Computed values

alpha-Hf, (10-10) surface, slab thickness = 5.5 Å / PBE (remark: doubtful: it includes the strain energy of another functional's geometry) / surface formation energy: 1.89 J m-2
YScInN3 [Imm2], (010) surface, 7.0 Å film / MACE-MPA-0+D3(BJ) (machine-learned potential) / surface formation energy: 1.44 J m-2
Al2PAs [R-3m], (11-20) surface, 12.7 Å film / r²SCAN (remark: doubtful: it includes the strain energy of another functional's geometry) / surface formation energy: 0.84 J m-2
CdPbSeTe [R3m], (11-20) surface, slab thickness = 4.3 Å / r²SCAN / surface formation energy: 0.17 J m-2
fcc Co, (111) surface, slab thickness = 6.1 Å / revPBE (remark: doubtful: it includes the strain energy of another functional's geometry) / surface formation energy: 1.96 J m-2 [observed: Co (Fm-3m): mean surface energy = 1.95 J/m² (solid-vapour, near melting point)]
ordered Sn0.5Ge0.5O2 [I-4m2], (100) surface, slab thickness = 5.8 Å / PBEsol / surface formation energy: 0.86 J m-2
argutite (GeO2), (101) surface, slab thickness = 7.3 Å / MACE-MPA-0+D3(BJ) (machine-learned potential) / surface formation energy: 1.82 J m-2
HgZn4Se4Te [Imm2], (100) surface, 8.4 Å film / SevenNet-l3i5 (machine-learned potential) / surface formation energy: 0.26 J m-2
Ga2InN3 [Cmc2_1], (100) surface, slab thickness = 9.9 Å / PBEsol / surface formation energy: 1.75 J m-2
Nb2CN [Imm2], (100) surface, 7.4 Å film / PBEsol / surface formation energy: 3.06 J m-2
hafnon (HfSiO4), (110) surface, slab thickness = 9.3 Å / MACE-MPA-0+D3(BJ) (machine-learned potential) / surface formation energy: 1.57 J m-2
Hf2NP [R-3m], (11-20) surface, slab thickness = 3.4 Å / PBE / surface formation energy: 1.38 J m-2
Ti2CN [P-3m1], (11-20) surface, 9.0 Å film / PET-OMat-S (machine-learned potential) / surface formation energy: 2.87 J m-2
NiCoSi2 [Pmc2_1], (010) surface, slab thickness = 17.2 Å / rev-vdW-DF2 (remark: doubtful: it includes the strain energy of another functional's geometry) / surface formation energy: 3.26 J m-2
MoTi [Cmmm], (100) surface, slab thickness = 7.9 Å / EAM (force field) / surface formation energy: 2.02 J m-2
wurtzite LiCl, (11-20) surface, slab thickness = 13.7 Å / PBEsol (remark: doubtful: it includes the strain energy of another functional's geometry) / surface formation energy: 0.23 J m-2